Calculated properties

| Crystal | Method | Smallest bond length between C of the adsorbate and Mo of the surface [angstrom] | Smallest bond length between H of the adsorbate and Mo of the surface [angstrom] | Largest C-C bond length inside the adsorbate [angstrom] | Length of the C–H bond in the adsorbed state [angstrom] |
|---|---|---|---|---|---|
| CH₃C(CH)CH₂* on Mo(321) | rev-vdW-DF2 | 2.11 | 2.07 | 1.51 | 1.15 |